Simulation summary

According to DFT (r2SCAN), Ta (elemental tantalum) (Im-3m, No. 229) (relaxed [111] tensile loading at a fixed hydrostatic pressure of 4 GPa, with the pressurized crystal as the stress and strain reference) (remark: the structure may change to another form before the highest stress) has a spacing of the Ta-Ta neighbours stretched most by the load at 9.4% strain in tension of 3.109 Å, a spacing of the Ta-Ta neighbours stretched most by the load at 10% strain in tension of 3.126 Å, a spacing of the Ta-Ta neighbours stretched most by the load at 12.5% strain in tension of 3.197 Å, a spacing of the Ta-Ta neighbours stretched most by the load at 15% strain in tension of 3.269 Å, a spacing of the Ta-Ta neighbours stretched most by the load at 17.5% strain in tension of 3.340 Å and a spacing of the Ta-Ta neighbours stretched most by the load at 20% strain in tension of 3.411 Å.